DFT results

rhombohedral (R3m) InGaZnO<sub>4</sub> in which 6.25% of the Ga is replaced by Sb ([Sb] = 7.7×10²⁰ cm⁻³), Ga and Zn in separate layers, periodic neutral dopants, undoped r2SCAN lattice, site symmetry 3m, no SOC | DFT (r2SCAN) (remark: not checked against measurements; another form is close in energy, and other methods may prefer it) | calculated mean energy of the Sb s level in the gap (above the valence band edge) 1.59 eV | calculated bottom of the Sb s level in the gap (above the valence band edge) 1.50 eV | calculated top of the Sb s level in the gap (above the valence band edge) 1.65 eV | filling of the Sb s level in the gap 100 % | share on Sb of the Sb s level in the gap 29 %